First-principles data

Formula & Symmetry & Theory & Result \\
\hline
BaCo2P2 & I4/mmm, #139 & r²SCAN & plasma frequency 4.23 eV; rms Fermi velocity 5.05 ×10⁵ m/s; resistivity times mean free path 14.7 ×10⁻¹⁶ Ω m²; lowest plasma frequency 2.52 eV; highest plasma frequency 4.86 eV; resistivity times mean free path along best axis 11.1 ×10⁻¹⁶ Ω m² \\
BaYPd2P2 & P-3m1 & r²SCAN & mean interband ε2 from 800 to 2500 nm 11 \\
MgAg & Pnma, #62 & r²SCAN & resistivity times mean free path along worst axis 13.6 ×10⁻¹⁶ Ω m² \\
Ba2Mg4Sn3Bi & P-4m2, #115 & r²SCAN & absorption of a small sphere in water (400 to 700 nm) 11 μm²/μm³; absorption of a small sphere in water (700 to 1350 nm) 7.8 μm²/μm³ \\
barium aluminum tantalate & Fm-3m, #225 & r²SCAN & electron effective mass 1.10 electron masses \\
Fr2MnF5 & P4/mmm, #123 & r2SCAN+U & mean field temperature 137 K; Curie Weiss temperature -139 K \\
SrEu(CN2)Cl2 & Cm, #8 & HSE06 & calculated least direct gap 3.31 eV \\
titanium(III) fluoride & Cmmm, #65 & GW (G0W0 from HSE06) & calculated least direct gap 5.37 eV; calculated band gap with spin-orbit coupling 5.31 eV; quasiparticle weight at valence top 0.80; quasiparticle weight at conduction bottom 0.80 \\
V2AuN & R-3m, #166 & r²SCAN & mean Bader charge (V) 1.34 e; mean Bader charge (Au) -0.91 e; mean Bader charge (N) -1.77 e \\
Sc2Ti4Ga3N3 & C2/c, #15 & r²SCAN & electrons per atom (filled shells, Sc 3d) 1.7; band centre from the Fermi level (filled shells, Sc 3d) -2.71 eV; electrons per atom (filled shells, Ti 3d) 2.7; band centre from the Fermi level (filled shells, Ti 3d) -2.68 eV; electrons per atom (filled shells, Ga 4s) 1.1; band centre from the Fermi level (filled shells, Ga 4s) -6.80 eV \\
Zr2TiNbN & P4/mmm, #123 & r²SCAN & unscreened plasma energy of free electrons 4.38 eV; least unscreened plasma energy over polarisations 4.25 eV; lowest plasmon 17.92 eV; plasmonic quality −ε1/ε2 at 633 nm 0.04; sunlight absorbed by an opaque piece 40 %; daylight through a 10 nm film 23 % \\
C9H5NO3 & Pbcn, #60 & r2SCAN+rVV10 & electrons per atom (filled shells, C 2p) 2.4; band centre from the valence band top (filled shells, C 2p) -5.82 eV; electrons per atom (filled shells, H 1s) 0.6; band centre from the valence band top (filled shells, H 1s) -6.62 eV; electrons per atom (filled shells, O 2p) 4.6; band centre from the valence band top (filled shells, O 2p) -4.12 eV \\